PBEsol run on ThPo₂Br₂ [C2/m, #12] finished: ΔEf = -1.20 eV atom⁻¹
HSE06 run on Pd₅Ag [P4/mmm, #123] (remark: doubtful: it includes the strain energy of another functional's geometry) finished: ΔEf = -0.04 eV atom⁻¹
LDA run on Ge4RuP4 [P1] (remark: doubtful: it includes the strain energy of another functional's geometry) finished: ΔEf = -0.23 eV atom⁻¹
PET-OMat-S (machine-learned potential) run on AgCu₄Al₂ [I4/mmm, #139] finished: ΔEf = -0.14 eV atom⁻¹
r²SCAN+D3(BJ)-ATM run on GaAl₂AsSb₂ [I4̄m2, #119] finished: ΔEf = -0.32 eV atom⁻¹
MACE-MPA-0 (machine-learned potential) run on ZnAlNO [Pca2₁, #29] finished: ΔEf = -1.56 eV atom⁻¹
PBEsol run on Sc₂Ga₃AlN₆ [C2/m, #12] finished: ΔEf = -0.96 eV atom⁻¹
r²SCAN run on Y₃Pd₃Ag₂ [P6₃/mcm, #193] finished: ΔEf = -0.64 eV atom⁻¹
BLYP run on La₃LuCo₂Sn₅ [Cm, #8] (remark: doubtful: it includes the strain energy of another functional's geometry) finished: ΔEf = -0.36 eV atom⁻¹
PBEsol run on Al2PAs [I-42d] finished: ΔEf = -0.51 eV atom⁻¹
HSE06 run on ordered GaP₀.₅Sb₀.₅ [C2/m, #12] (remark: doubtful: it includes the strain energy of another functional's geometry) finished: ΔEf = 0.01 eV atom⁻¹
r²SCAN run on Ti2ZrMoS8 [C2/m] (remark: doubtful: it includes the strain energy of another functional's geometry) finished: ΔEf = -1.35 eV atom⁻¹
LDA run on TaO2I [Cmcm] (remark: doubtful: it includes the strain energy of another functional's geometry) finished: ΔEf = -2.54 eV atom⁻¹
vdW-DF2 run on Ba2MgF6 [P-3m1] (remark: doubtful: it includes the strain energy of another functional's geometry) finished: ΔEf = -4.11 eV atom⁻¹
PBEsol run on ScPd₆PbGe [P6̄, #174] finished: ΔEf = -0.50 eV atom⁻¹
SOGGA run on Bi₂In₂Sb₂Te₉ [C2/m, #12] (remark: doubtful: it includes the strain energy of another functional's geometry) finished: ΔEf = -0.17 eV atom⁻¹
PET-OMat-S (machine-learned potential) run on Ti₂TaAlC₂ [P3̄m1, #164] finished: ΔEf = -0.76 eV atom⁻¹
BLYP run on ScAg₂InO₄ [P3̄m1, #164] (remark: doubtful: it includes the strain energy of another functional's geometry) finished: ΔEf = -1.76 eV atom⁻¹
PET-OMAD-S (machine-learned potential) run on TaAg₅Pt₃ [Imm2, #44] finished: ΔEf = -0.10 eV atom⁻¹
LDA run on Zr₄NbC₂N₃ [R3m, #160] (remark: doubtful: it includes the strain energy of another functional's geometry) finished: ΔEf = -1.69 eV atom⁻¹
r²SCAN+D3(BJ) run on HfNbSnS₆ [P312, #149] finished: ΔEf = -1.17 eV atom⁻¹
MACE-MPA-0 (machine-learned potential) run on NbRuAu [Cmcm, #63] finished: ΔEf = -0.11 eV atom⁻¹
HSE06 run on LaFe₂Si [R3̄m, #166] (remark: doubtful: it includes the strain energy of another functional's geometry) finished: ΔEf = -0.16 eV atom⁻¹
r²SCAN+SOC run on WSnS₂Se₂ [Cm, #8], 2D slab, 1-layer (remark: doubtful: it includes the strain energy of another functional's geometry) finished: ΔEf = -0.26 eV atom⁻¹
PET-OMAD-S (machine-learned potential) run on Pd₆CuAl₂ [Fmmm, #69] finished: ΔEf = -0.61 eV atom⁻¹
LDA run on InGaBP₃ [Cm, #8] (remark: doubtful: it includes the strain energy of another functional's geometry) finished: ΔEf = -0.19 eV atom⁻¹
HSE06 run on Y4IrAg3 [P4/mmm] (remark: doubtful: it includes the strain energy of another functional's geometry) finished: ΔEf = -0.49 eV atom⁻¹
SCAN+rVV10 run on Ba₃Pb₅Si₄O₁₆ [Pm, #6] (remark: doubtful: it includes the strain energy of another functional's geometry) finished: ΔEf = -2.57 eV atom⁻¹
r²SCAN run on Lu₂SnGeO₇ [Imma, #74] finished: ΔEf = -2.85 eV atom⁻¹
SevenNet-0 (machine-learned potential) run on Li₃NbO₄ [Pmn2₁, #31] finished: ΔEf = -2.40 eV atom⁻¹
PBEsol run on Ca₃EuP₂Br₂ [Pm, #6] finished: ΔEf = -1.64 eV atom⁻¹
PET-OMAD-S (machine-learned potential) run on Ta3Si2 [P4/mbm] finished: ΔEf = -0.65 eV atom⁻¹